First-principles data

[LDA] Al0.67Sc0.33N (wurtzite), In content 8.33% of cation sites, σ = 0, Al28Sc16In4N48 SQS (one configuration), homogeneous P reversal, wurtzite → h-BN-like → inverted wurtzite (remark: the same calculation in r2SCAN+rVV10 missed its lab check; real films switch at far lower fields): intrinsic coercive field from the maximum slope of the switching path, forward = 10.3 MV/cm, intrinsic coercive field from the maximum slope of the switching path, backward = 10.7 MV/cm
[r2SCAN + Landauer transport] Al at the (10-11)[1-210] symmetric tilt boundary in hexagonal close-packed Ru, substitutional (Ru replaced), solute loading 1.52 atoms per nm² (remark: this method missed its lab check on pure metals' clean boundaries; may not be converged): ΔRA relative to the clean boundary = 0.183 fΩ m², AR = 0.467 fΩ m², ⟨R⟩, average electron reflection probability = 43.1 %, specific Landauer conductance (per unit area) = 0.9239 ×10¹⁵ S/m²
[r2SCAN+rVV10] HCl adsorbed on the clean m-WO3(001) surface, molecularly adsorbed at 0.92 per nm² (remark: not checked against measurements): Ead (negative values indicate attraction to the surface) = -0.65 eV
[transition-state theory on rev-vdW-DF2//r2SCAN+rVV10] bare W(110), Mo(CO)6 adsorbed on a full inhibitor layer of acetic acid (bound by AcOH → C2H3O2* + ½ H2; 7.4 per nm²), less one molecule per cell,, 1.48 nm² cell, gas at 10 Pa (remark: not checked against measurements; with estimated vibrations): log₁₀ of the equilibrium fractional surface coverage of the undissociated molecule at 250 °C, reactions excluded = -10.4
[detailed balance with unit sticking on RPBE//rev-vdW-DF2] NiCp(NO) adsorbed on Ni/Si-terminated NiSi(111) (remark: the same calculation in rev-vdW-DF2 missed its lab check on binding energies): log₁₀ of the desorption rate coefficient in s⁻¹ at 200 °C = 3.9, log₁₀ of the desorption rate coefficient in s⁻¹ at 300 °C = 6.3, log₁₀ of the desorption rate coefficient in s⁻¹ at 400 °C = 7.9
[rev-vdW-DF2 on r2SCAN+rVV10 geometries] densified form of amorphous SiO2, one HCl molecule, at the minimum-energy site of one simulation cell, centre 2.73 Å from the closest atom of the guest-free glass, closest contact H···O = 1.70 Å (remark: not checked against measurements; the glass is a bond-switching model; for the intact gas, which may also react with the glass): E(host + dissolved gas) − E(host) − E(free gas) = 0.08 eV
[r2SCAN + T-matrix] zinc-blende AlAs [F-43m], In on Al's site, neutral (remark: not checked against measurements): phonon frequency at the scattering resonance = 2.0 THz
[HSE] wurtzite GaN [P63mc], In migration by the vacancy mechanism, path: the lowest for long-range travel within one plane, on Ga's site, paired with a vacancy of Ga, charge -3 (remark: a rival form or path lies close; not checked against measurements): ΔVm (> 0 if the migration barrier rises under compression) = -2.9 Å^3, slope of migration energy vs. tensile biaxial strain in the (001) plane = 68 meV/%, lowest (signed) strain coefficient of the migration energy among orientations, under uniaxial tension along [100] = -37 meV/%, maximum strain derivative of the migration barrier over orientations, uniaxial stress along [100] (tensile strain positive) = 131 meV/%
[r²SCAN] Pd at the coincidence interface of Mo(001) with TiN(001), one solute atom per 0.79 nm², matched at 8:9 surface cells, rotated by 45°, TiN strained by -0.7% and -0.7% (remark: this method missed its lab check; an idealized interface, with no sites tried inside the TiN): change in ideal work of separation per segregant atom, Rice-Wang thermodynamic model, segregant on the Mo fracture surface (negative if embrittling) = 0.66 eV, change in ideal work of separation per area, solute remaining on the Mo surface = 0.13 J/m^2
[PBEsol on HSE06 geometries] 4H-SiC, carbon–nitrogen complex (C_i–N_i), 4H polytype, charge 0, spin 1/2, about C1 symmetry, nucleus: Si with 4 C at 1.85 to 1.91 Å, 2.44 Å from the atom with the most spin, mean of 2 alike (remark: this charge is never the stable one): N↑ − N↓ in the atom's Voronoi cell = 0.033 electrons
[r2SCAN on r2SCAN+rVV10 geometries] hydroxylated monoclinic HfO2(-111) surface (2.3 terminal OH/nm², 2.3 bridging OH/nm²), surface O atom (bonded to 2 H and Hf; donating an H bond to O; 0.4 Å above the adsorbate-free surface's top heavy atom) beside intact adsorbed hexafluoroacetylacetone (enol), coverage = 0.76/nm2 (remark: at best metastable, as a reacted form is lower; a bond of the surface opens): Bader atomic charge q(O) in the electronic ground state = -1.33 e, Bader charge on O in the core-hole state, including the charge of the hole = -1.04 e
[ωB97M-V/SMD//B3LYP-D4] reaction of HF with Si(CH3)2(NH2)–NHSiH3 (model compound for SiCN) that cleaves the Si–N linkage in aqueous solution, 3 added explicit waters, c(etchant) = 1 mol/L, along the associative path (remark: this method missed its lab check; the change with temperature is unreliable; probably overstates the barrier, as another protonated group would leave first; ωB97M-V's Si-N barriers are far below those from measured etch rates): maximum Gibbs energy rise from the reactants or any minimum to a later transition state at 80 °C = 58.9 kJ mol⁻¹, lg(k/s⁻¹) per bond from Eyring theory at 80 °C and c(etchant) = 1 mol/L = 4.2
[HSE06+rVV10 on r2SCAN+rVV10 geometries] single gold adatom on suspended monolayer MoTe2 (1H polytype) without defects, adsorption configuration, supercell of 63 atoms excluding the adatom: highest occupied molecular orbital (HOMO) energy with respect to the vacuum on the atom's side of the sheet = -4.87 eV, lowest unoccupied molecular orbital (LUMO) energy with respect to the vacuum on the atom's side of the sheet = -4.17 eV
[PBEsol on r2SCAN geometries] pristine (110) facet of GaAs, recoil ejection of As from the surface, kick 25° from the outward normal at a random open azimuth to the As atom, which has 3 As-Ga bonds to the surface and is outermost, 1.35 nm² cell at 0 K (remark: not checked against measurements): ΔE for removal of neutral As to infinity (all atoms frozen) = 5.91 eV
[transition-state theory on ωB97M-V//r2SCAN+rVV10] 2×1-reconstructed Si0.5Ge0.5(100) surface, one H per dimer atom, etch step (*Ge)Ge(OH)3 + H2O(g) + H2O(g) → *GeH + Ge(OH)4(g) + H2O(g) (H2O breaking the last Ge-Ge back bond, with a second H2O as the proton's relay; once the site has reacted with 2 H2O), lateral cell area of 1.22 nm² (remark: r2SCAN+rVV10 missed its lab check on barriers; a higher saddle may lie on the way; a lower path may exist; one random arrangement of the alloy): log10 of the surface reaction rate constant in s⁻¹ at 25 °C, from the adsorbed state = -21.1, log10 of the surface reaction rate constant in s⁻¹ at 250 °C, from the adsorbed state = -7.1, log10 of the surface reaction rate constant in s⁻¹ at 600 °C, from the adsorbed state = 0.3
[PBE0-D3(BJ)] gas-phase reaction Zr(NEtMe)4 + HF → ZrF(NEtMe)3 + HNEtMe (remark: not checked against measurements; the reactants first form a complex; the barrier from the reactants' complex may be much higher): enthalpy of activation at 298 K (one step, relative to separated reactants) = -51.4 kJ mol⁻¹, entropy change from separated reactants to the transition state of one step (298 K, 1 bar) = -161 J/(mol K)
[rev-vdW-DF2] loss of one H atom from adsorbed BHN(CH3)2 to the Mo(110) surface, leaving BN(CH3)2* and H* (remark: not checked against measurements): reaction energy E_rxn, non-interacting separate adsorbates = -0.05 eV
[PBE0-D3(BJ)//ωB97X-D3(BJ)] the gas-phase protolysis WO2Cl2 + CH3OH → WO2(CH3O)Cl + HCl (remark: the same calculation in ωB97M-V missed its lab check on activation energies): H(TS) − H(separated reactants) at 298 K on the singlet (S = 0) surface = 15.2 kJ mol⁻¹
[r2SCAN+rVV10] polar orthorhombic (Pca21) ZrO2 with Sr on 3.12% of the cation sites and compensating vacancies on 1.56% of the O sites, (111) film at +2% biaxial strain, one quasi-random Zr31SrO63 cell, uniform polarization reversal through the tetragonal structure (remark: not checked against measurements; the tetragonal structure is distorted; the reversed state isn't stable): barrier height to the tetragonal (t) phase = 20.8 meV per formula unit
[r²SCAN] amorphous In-Ga-Zn oxide (In:Ga:Zn = 3:1:2), O atom (bonded to 2 In and 1 Ga at 1.95 to 2.10 Å), defect-free, quenched sample 1 (remark: such values missed their lab check; a learned potential made the glass): ¹⁷O QCC (C_Q) = 4.84 MHz, asymmetry parameter of the nuclear quadrupole interaction = 0.36
[scalar-relativistic r2SCAN] an isolated pair of neutral P and Ca atoms, lowest electronic state found: E(HOMO) at a distance of 1.6 Å = -3.25 eV, E(HOMO) at a distance of 1.8 Å = -3.87 eV, E(HOMO) at a distance of 2 Å = -3.82 eV, E(HOMO) at a distance of 2.2 Å = -3.89 eV
[r2SCAN on r2SCAN+rVV10 geometries] a-InGaZnO4 with OH coverage of 6.9 nm⁻², O atom (bonded to O and Ga of the surface) of adsorbed atomic O, coverage = 0.86/nm2 (remark: one small patch, and a learned potential made the glass; the surface is metastable, as it has a lower form; a bond of the surface opens): Bader atomic charge q(O) in the electronic ground state = -0.64 e
[ωB97M-V/SMD//B3LYP-D4 with 12 explicit outer waters plus a DLPNO-CCSD(T) correction found without them] aqueous-phase conversion of [AsO2(OH)2]⁻ to [AsO3(OH)]²⁻ with release of H⁺ (remark: the same calculation in ωB97M-V/SMD missed its lab check; the method's mean absolute error on like measurements is 1.9 log units): pKa value at 25 °C = 8.7
[r2SCAN+rVV10] polar orthorhombic (Pca21) ZrO2 with Gd on 6.25% of the cation sites and compensating vacancies on 1.56% of the O sites, (001) film, εxx = εyy = +2%, single SQS cell (Zr30Gd2O63): density = 5.958 g/cm^3, effective frequency of the polar phonons = 273 1/cm
[r2SCAN+rVV10] single Rh atom on freestanding 1T-TiS2 monolayer with two S vacancies at nearest sites on opposite faces, at the global minimum of the potential energy surface: distance from the sheet's mid-plane = 0.69 Å, QTAIM charge of Rh = -0.28 e, Hirshfeld spin moment of Rh = 0.02 μB, total spin moment of the cell = 3 μB, minimum Rh–S distance = 2.30 Å, minimum Rh–Ti distance = 2.38 Å
[RPBE//r2SCAN+rVV10] clean Si(001)-2×1 with rebonded SB steps, reaction PH3(g) → PH2* + H* (dissociative adsorption) at the two atoms of the upper terrace's last dimer (bare Si and bare Si), 4.73 nm² cell (remark: not checked against measurements; a bare dimer is flat rather than buckled in some state; a structure isn't fully relaxed; other bonds change too; the steps were kept buckled, though a level form with spins is lower in some methods): energy of reaction, from isolated reactants to product = -1.71 eV
[ωB97X-D3(BJ)] gaseous SiH(NHtBu)⁺, doublet, cation of: (tert-butylamido)hydridosilicon: Si–H distance (center to ligand) = 1.496 Å, silicon–nitrogen distance = 1.638 Å, θ(H–Si–N) = 116 degrees
[PW6B95-D3(BJ)//ωB97X-D3(BJ)] gas-phase silylation Pt(MeCp)(CH3)3 + SiH4 → Pt(MeCp)(SiH3)(CH3)2 + CH4 (remark: not checked against measurements): ΔrH(298 K) = -126.2 kJ mol⁻¹
[r2SCAN+rVV10] amorphous Si2N2O with 1.7 NH2/nm², 3.4 OH/nm² and 3.4 NH/nm², band of the antisymmetric Si-N stretch of NH bonded to two Si (mixed with the Si-O stretch of OH bonded to Si; 2 modes per cell), lateral cell size 1.2 nm² (remark: one small patch, and a learned potential made the glass): d_avg of the bonds involved in the stretching mode = 1.713 Å, bond-parallel Cartesian force constant k∥ between the two bonded atoms = 20.1 eV/Å², portion of the band attributable to the stated motion = 34 %
[harmonic transition-state theory on RPBE//rev-vdW-DF2] the reaction SiHCl* → SiCl* + H* on Si-terminated IrSi(011) (axes b < a < c) (remark: the saddle has no imaginary mode on a rigid slab): log10 of the forward rate coefficient in s⁻¹ at 200 °C = 10.0, log10 of the forward rate coefficient in s⁻¹ at 300 °C = 10.5, log10 of the forward rate coefficient in s⁻¹ at 400 °C = 10.9, base-10 logarithm of the per-site reverse rate constant in s⁻¹ at 300 °C and unit coverages = 9.7
[HISS] bixbyite In2O3 [Ia-3], vacancy of In, on the In site with 6 O neighbours at a mean 2.19 Å, net spin 1 μB at charge 0 and 0 μB at charge -1 (remark: one charge is never the lowest (negative U); the host also self-traps holes; such values missed their lab check): vertical luminescence energy for valence-band hole capture, initial defect charge -1 = 1.01 eV
[ωB97M-V/SMD//B3LYP-D4 with no outer waters] the aqueous conversion of [As(C4H3O6)(OH)3]⁻ (octahedral, singlet, ligand bound by 2 alcohol O and 1 carboxyl O, protonated at carboxyl O) to [As(C4H4O6)(OH)4]⁻ (octahedral, singlet, ligand bound by 2 alcohol O, protonated at carboxyl O ×2), balanced by liquid water; ligand, in any protonation state: L-tartrate (remark: not checked against measurements): ΔG° at 25 °C = 17.1 kJ mol⁻¹